First-principles data

formula	case	theory	remark	ΔΔE_ads vs. clean surface (positive = weaker binding) [eV]
CHOH on F/Mo(110) at an F precoverage of 10.7 atoms/nm²	A = 1.12 nm²	rev-vdW-DF2	this method missed its lab check on clean surfaces; the layer rearranges into a higher form than its reference, and a lower one may exist; an adsorbed state may be short-lived; the layer has a lower arrangement that the search missed	0.10
CH3CH2I on EtCp-precovered Ru(0001) (1.9 EtCp/nm²)	A = 1.59 nm²	rev-vdW-DF2	this method missed its lab check on clean surfaces; the clean surface's cell may differ in width	0.20